Calculated properties

Within harmonic transition-state theory on optB88-vdW//rev-vdW-DF2, the reaction AlH2(Me-amd)* → AlH(Me-amd)* + H* on Al-terminated Ni2Al3(10-11) (Me-amd: N,N'-dimethylacetamidinate) (remark: the same calculation in rev-vdW-DF2 missed its lab check on barriers) is found to have a log₁₀ of the forward rate constant k$_f$ (s⁻¹) at 200 °C of 6.6, a log₁₀ of the forward rate constant k$_f$ (s⁻¹) at 300 °C of 7.8, a log₁₀ of the forward rate constant k$_f$ (s⁻¹) at 400 °C of 8.7, a log10 of the reverse rate constant in s⁻¹ at 300 °C, per site at unit coverages of 6.9 and a log10 of the reactive sticking probability at 300 °C of 0.0.
Within r2SCAN+rVV10, the band of the Ru-O stretch of O bonded to Ru (one mode per cell) at the reacting site after the step RuO4 → RuO3* + O* on bare (111)-oriented Cu (A$_{cell}$ = 0.9 nm²) (remark: such values missed their lab check in r2SCAN+rVV10; the product may have lower forms) is found to have a harmonic normal-mode frequency of 933 1/cm.
Within transition-state theory on rev-vdW-DF2//r2SCAN+rVV10, the reaction O-H* + [Cu(iPr-amd)]2 → O-Cu2(iPr-amd)* + HiPr-amd (first ligand exchange; iPr-amd = N,N'-diisopropylacetamidinato) on hydroxyl-terminated α-Al$_2$O$_3$(0001), 15.3 bridging OH per nm² (lateral cell area of 1.37 nm²) (remark: r2SCAN+rVV10 missed its lab check on barriers) is found to have a base-10 logarithm of the rate constant (s⁻¹) at 100 °C, with the adsorbed state as the initial state of -7.8, a base-10 logarithm of the rate constant (s⁻¹) at 200 °C, with the adsorbed state as the initial state of -3.5, a base-10 logarithm of the rate constant (s⁻¹) at 300 °C, with the adsorbed state as the initial state of -0.7 and a base-10 logarithm of the rate constant (s⁻¹) at 400 °C, with the adsorbed state as the initial state of 1.2.
The reaction Zr-O + H2 → Zr-H + H-O of one molecule with one Zr-O bond in amorphous-phase Zr$_2$Al$_2$O$_7$ (for cleavage of one 2 Å bond chosen for its low final-state energy, with attack on Zr bound to 6 O and the leaving O bridging 3 Zr at 103° and 126° to the cleaved bond) was studied in PBE0-D3(BJ) on r2SCAN+rVV10 geometries (remark: the same calculation in r2SCAN+rVV10 missed its lab check on reaction energies; a learned potential made the glass; other bonds change too; the search is unsure in glasses with a metal; the attacked bond doesn't fully break), where its energy of reaction from the separated gas molecule and glass, negative when energetically favored equals 0.40 eV.
Within PBEsol + harmonic transition-state theory on rescaled r2SCAN geometries and vibrations, P interstitial migration in Pd (No. 225) (remark: not checked against measurements; run without spin, though r2SCAN would give the crystal moments) is found to have a log10 of the diffusion coefficient in m²/s at 100 °C of -26.0, a log10 of the diffusion coefficient in m²/s at 400 °C of -16.9, a log10 of the diffusion coefficient in m²/s at 800 °C of -12.7, a diffusion E$_a$ (local Arrhenius slope, 400 °C) of 1.51 eV and a common logarithm of the diffusion frequency factor D₀ in m²/s at 400 °C of -5.6.
A C atom (in C12H30N3Ti; bonded to 3 H and C; one of 6 alike) of the adsorbed product of the step O-H* + Ti(NEt2)4 → O-Ti(NEt2)3* + HNEt2 on (001)-oriented anatase TiO$_2$ after surface hydroxylation (4.7 × 10¹⁴ terminal OH groups/cm²) (areal coverage of 0.78 per square nanometer) was studied in r2SCAN+rVV10 (remark: the real surface's full reconstruction is left out; the product may have lower forms), where its r(C-H) equals 1.09 Å, its d(C–C) equals 1.52 Å and its z − z(top heavy atom of the adsorbate-free surface) equals 2.8 Å.
the reaction MoO2(acac)2* → MoO2(CH3C(O)CHC(CH2)O)(acac)* + H* on Mo(321) precovered with 5.4 CO per nm² (1.67 nm² cell, acac: acetylacetonate) was studied in r2SCAN+rVV10//rev-vdW-DF2 (remark: the same calculation in rev-vdW-DF2 missed its lab check on clean surfaces' barriers; the surface itself rearranges; the layer rearranges into a higher form than its reference, and a lower one may exist; the clean surface was searched harder than the layer; it binds differently on the clean surface), where its difference in gas-referenced transition-state energy between the covered and clean surfaces (covered − clean) equals 3.04 eV.
Within rev-vdW-DF2, the reaction Al(N(CH3)2)2I* → Al(N(CH3)2)I* + N(CH3)2* on Al/Cu-terminated η2-CuAl(001) (axes b < c < a) (remark: the barrier may be too low, as DFT didn't follow the whole path) is found to have an Al-N bond length in the transition state (breaking bond) of 2.71 Å, an absolute value of the transition-state imaginary frequency, frozen slab of 69 1/cm, a net Bader charge of the adsorbate at the transition state of -0.72 e and a ZPE correction to E$_a$,fwd of -0.08 eV.
Ta at the coincidence interface of Rh(111) with Ti-terminated TiN(111) (substituting on the most open Rh site, one solute atom per 1.00 nm², matched at 16:13 surface cells, rotated by 13.9°, TiN strained by -0.4% and -0.4%) was studied in r²SCAN (remark: not checked against measurements; an idealized interface, with no sites tried inside the TiN), where its segregation energy ΔE$_{seg}$ from a bulk Rh substitutional site (negative if bound) equals 1.60 eV.
An O atom (bonded to 3 Hf at 1.99 to 2.27 Å; 3.3 Å from the defect's centre; 4.3 Å into the amorphous Hf0.5Zr0.5O2 from the interface) at interstitial H (charge -2; spin moment 1 μB; 4.5 Å into the amorphous Hf0.5Zr0.5O2 from the interface) in a stack of amorphous SiO$_2$ capped with amorphous Hf$_{0.5}$Zr$_{0.5}$O$_2$ was studied in HSE06 (remark: one small model of the interface; includes a wider rearrangement of the stack), where its q$_{IAO}$(O) in the ground state equals -0.73 e.
Within HISS, a Si dangling bond (backed by two Si and one O) with added CH3 near the interface of HfO2/SiO2 on Si(001) (0.5 Å from the bottom SiO$_2$/Si(001) interface (interface 4), on the Si side) (remark: one site in one model; the site was built around H, so may be tight; a lower structure may be missing; its depth differs with its charge; not checked against measurements) is found to have a passivation reaction energy (negative if exothermic) exchanging atoms with graphite and H2 molecules (Fermi level at mid-gap of Si) of -2.49 eV and a ΔE$_{pass}$ (from CH$_4$, 1/2 H$_2$ released, E$_F$ at Si midgap, negative if exothermic) of -1.04 eV.
Within rev-vdW-DF2, Hf-site Sc in free-standing 1T-HfS$_2$ single layer (remark: a shallow level, mostly set by the cell's size; depends on the cell's size; such values missed their lab check) is found to have a (0/−1) defect level above the top of the valence band of 0.22 eV, a (0/−1) defect level below the bottom of the conduction band of 1.00 eV and a charge-state transition energy E(0/-1) on the absolute vacuum scale of -6.30 eV.